formula  symmetry  method  remark  top optical phonon [cm-1]
tetragonal BePd₂  No. 139  PET-OMAD-S (machine-learned potential)  without LO-TO splitting  450